First-principles data

formula; symmetry; case; theory; result
W2Au10Zn3Pd; Amm2; -1% biaxial strain in the (001) plane; r2SCAN; "density of states within about 0.4 eV of the Fermi level 0.445 states/eV per atom; energy relative to the unstrained cell 1.418 meV/atom; mean in-plane stress, positive in tension -1.372 GPa"
AuSn2Sb3 (gold tin antimonide); Cm; Imm2 order; r2SCAN; "density of states within about 0.4 eV of the Fermi level 0.177 states/eV per atom; energy relative to the Cc order 2.447 meV/atom"
ordered La2GeS0.5Se0.5; P2/m; -; rMS-RPBEl; density of states within about 0.4 eV of the Fermi level 0.441 states/eV per atom
CsVSe2 (cesium vanadium selenide); C2/c; spins alternating (110) planes; PBEsol; "density of states within about 0.4 eV of the Fermi level 0.577 states/eV per atom; largest spin moment on one atom 0.488 μB; energy relative to the ferromagnetic start -1.10 meV per V atom"